Calculated properties

At the r²SCAN level, Ti6CoPd5 (space group C2/m, monoclinic) shows a Ti 3d projected DOS at the Fermi level (states/eV per Ti atom) of 1.19, a Co 3d projected DOS at the Fermi level (states/eV per Co atom) of 0.45 and a Pd 4d projected DOS at the Fermi level (states/eV per Pd atom) of 0.28.
According to r²SCAN, Cr5Rh6Ge (space group Immm, orthorhombic) has a Cr 3d projected DOS at the Fermi level (states/eV per Cr atom) of 0.77, a Rh 4d projected DOS at the Fermi level (states/eV per Rh atom) of 0.56, a Ge 4s projected DOS at the Fermi level (states/eV per Ge atom) of 0.053 and a Ge 4p projected DOS at the Fermi level (states/eV per Ge atom) of 0.25.
According to r2SCAN+rVV10, LaY2AcSe4 (space group P2/m, monoclinic) has a La 5d projected DOS at the Fermi level (states/eV per La atom) of 0.82, a La 4f projected DOS at the Fermi level (states/eV per La atom) of 0.23, an Y 4d projected DOS at the Fermi level (states/eV per Y atom) of 0.59, an Ac 6d projected DOS at the Fermi level (states/eV per Ac atom) of 0.69, an Ac 5f projected DOS at the Fermi level (states/eV per Ac atom) of 0.16 and a Se 4p projected DOS at the Fermi level (states/eV per Se atom) of 0.067.
At the r²SCAN level, YScInAl (space group F-43m, cubic) shows an Y 4d projected DOS at the Fermi level (states/eV per Y atom) of 0.53, a Sc 3d projected DOS at the Fermi level (states/eV per Sc atom) of 0.73, an In 5s projected DOS at the Fermi level (states/eV per In atom) of 0.041, an In 5p projected DOS at the Fermi level (states/eV per In atom) of 0.13 and an Al 3p projected DOS at the Fermi level (states/eV per Al atom) of 0.16.
At the r²SCAN level, YNi4Cd (space group F-43m, cubic) shows an Y 4d projected DOS at the Fermi level (states/eV per Y atom) of 0.16, a Ni 3d projected DOS at the Fermi level (states/eV per Ni atom) of 0.59 and a Cd 4d projected DOS at the Fermi level (states/eV per Cd atom) of 0.004.
At the r²SCAN level, MnGeO (space group Pmn2_1, orthorhombic) shows a Mn 3d projected DOS at the Fermi level (states/eV per Mn atom) of 0.18, a Ge 4s projected DOS at the Fermi level (states/eV per Ge atom) of 0.055, a Ge 4p projected DOS at the Fermi level (states/eV per Ge atom) of 0.21 and an O 2p projected DOS at the Fermi level (states/eV per O atom) of 0.056.
At the r²SCAN level, LaCrAl5 (space group P4/mmm, tetragonal) shows a La 5d projected DOS at the Fermi level (states/eV per La atom) of 0.31, a La 4f projected DOS at the Fermi level (states/eV per La atom) of 0.11, a Cr 3d projected DOS at the Fermi level (states/eV per Cr atom) of 0.74 and an Al 3p projected DOS at the Fermi level (states/eV per Al atom) of 0.27.
According to r²SCAN, Sr8MgPt2 (space group C2/m, monoclinic) has a Sr 4d projected DOS at the Fermi level (states/eV per Sr atom) of 0.85 and a Pt 5d projected DOS at the Fermi level (states/eV per Pt atom) of 0.11.
According to r²SCAN, Ca3Ag4Si2 (space group C2/m, monoclinic) has a Ca 3d projected DOS at the Fermi level (states/eV per Ca atom) of 0.38, an Ag 4d projected DOS at the Fermi level (states/eV per Ag atom) of 0.089 and a Si 3p projected DOS at the Fermi level (states/eV per Si atom) of 1.15.
According to r²SCAN, CaYPt2Ga2 (space group P-3m1) has a Ca 3d projected DOS at the Fermi level (states/eV per Ca atom) of 0.32, an Y 4d projected DOS at the Fermi level (states/eV per Y atom) of 0.52, a Pt 5d projected DOS at the Fermi level (states/eV per Pt atom) of 0.25, a Ga 4s projected DOS at the Fermi level (states/eV per Ga atom) of 0.041 and a Ga 4p projected DOS at the Fermi level (states/eV per Ga atom) of 0.79.
According to r2SCAN+rVV10, CaIn2SnTe4 (space group P2/m, monoclinic) has a Te 5p projected DOS at the Fermi level (states/eV per Te atom) of 0.40.
At the r²SCAN level, Mn4Co3Ni (space group P4/mmm, tetragonal) shows a Mn 3d projected DOS at the Fermi level (states/eV per Mn atom) of 0.54, a Co 3d projected DOS at the Fermi level (states/eV per Co atom) of 0.73 and a Ni 3d projected DOS at the Fermi level (states/eV per Ni atom) of 0.12.
According to r²SCAN, RuPt5 (space group P4/mmm, tetragonal) has a Ru 4d projected DOS at the Fermi level (states/eV per Ru atom) of 1.53 and a Pt 5d projected DOS at the Fermi level (states/eV per Pt atom) of 1.22.
At the r²SCAN level, Nb6MnSn (space group Pm-3, cubic) shows a Nb 4d projected DOS at the Fermi level (states/eV per Nb atom) of 0.99, a Mn 3d projected DOS at the Fermi level (states/eV per Mn atom) of 0.50, a Sn 5s projected DOS at the Fermi level (states/eV per Sn atom) of 0.023 and a Sn 5p projected DOS at the Fermi level (states/eV per Sn atom) of 0.14.
According to r²SCAN, Sc3Hf4NbN8 (space group R-3m, rhombohedral) has a Sc 3d projected DOS at the Fermi level (states/eV per Sc atom) of 0.32, a Hf 5d projected DOS at the Fermi level (states/eV per Hf atom) of 0.30, a Nb 4d projected DOS at the Fermi level (states/eV per Nb atom) of 1.09 and a N 2p projected DOS at the Fermi level (states/eV per N atom) of 0.084.
At the r²SCAN level, NiCuGa2 (space group Pnma) shows a Ni 3d projected DOS at the Fermi level (states/eV per Ni atom) of 0.38, a Cu 3d projected DOS at the Fermi level (states/eV per Cu atom) of 0.089, a Ga 4s projected DOS at the Fermi level (states/eV per Ga atom) of 0.047 and a Ga 4p projected DOS at the Fermi level (states/eV per Ga atom) of 0.22.
According to r2SCAN+U, Bi2FeF11 (space group Ibam, orthorhombic) has a Bi 6s projected DOS at the Fermi level (states/eV per Bi atom) of 0.29, a Bi 6p projected DOS at the Fermi level (states/eV per Bi atom) of 0.025, a Fe 3d projected DOS at the Fermi level (states/eV per Fe atom) of 0.098 and a F 2p projected DOS at the Fermi level (states/eV per F atom) of 0.095.
According to r²SCAN, ZnZr8N4 (space group I4/m, tetragonal) has a Zn 3d projected DOS at the Fermi level (states/eV per Zn atom) of 0.017, a Zr 4d projected DOS at the Fermi level (states/eV per Zr atom) of 0.81 and a N 2p projected DOS at the Fermi level (states/eV per N atom) of 0.11.
According to r²SCAN, Pd3Zn2Al (space group Cmmm, orthorhombic) has a Pd 4d projected DOS at the Fermi level (states/eV per Pd atom) of 0.25, a Zn 3d projected DOS at the Fermi level (states/eV per Zn atom) of 0.008 and an Al 3p projected DOS at the Fermi level (states/eV per Al atom) of 0.44.
At the r²SCAN level, CaHfIr2Al (space group I-4m2, tetragonal) shows a Ca 3d projected DOS at the Fermi level (states/eV per Ca atom) of 0.22, a Hf 5d projected DOS at the Fermi level (states/eV per Hf atom) of 0.57, an Ir 5d projected DOS at the Fermi level (states/eV per Ir atom) of 0.30 and an Al 3p projected DOS at the Fermi level (states/eV per Al atom) of 0.26.
At the r²SCAN level, Mg2IrAu (space group Fm-3m, cubic) shows an Ir 5d projected DOS at the Fermi level (states/eV per Ir atom) of 0.58 and an Au 5d projected DOS at the Fermi level (states/eV per Au atom) of 0.13.
At the r²SCAN level, Sr5Al2Sn7 (space group C2/m, monoclinic) shows a Sr 4d projected DOS at the Fermi level (states/eV per Sr atom) of 0.34, an Al 3p projected DOS at the Fermi level (states/eV per Al atom) of 0.23, a Sn 5s projected DOS at the Fermi level (states/eV per Sn atom) of 0.034 and a Sn 5p projected DOS at the Fermi level (states/eV per Sn atom) of 0.24.
At the r²SCAN level, MnRuRhSn (space group F-43m, cubic) shows a Mn 3d projected DOS at the Fermi level (states/eV per Mn atom) of 0.31, a Ru 4d projected DOS at the Fermi level (states/eV per Ru atom) of 0.96, a Rh 4d projected DOS at the Fermi level (states/eV per Rh atom) of 0.55, a Sn 5s projected DOS at the Fermi level (states/eV per Sn atom) of 0.020 and a Sn 5p projected DOS at the Fermi level (states/eV per Sn atom) of 0.12.
According to r²SCAN, SrAgGa3 (space group I4mm) has a Sr 4d projected DOS at the Fermi level (states/eV per Sr atom) of 0.33, an Ag 4d projected DOS at the Fermi level (states/eV per Ag atom) of 0.061, a Ga 4s projected DOS at the Fermi level (states/eV per Ga atom) of 0.064 and a Ga 4p projected DOS at the Fermi level (states/eV per Ga atom) of 0.32.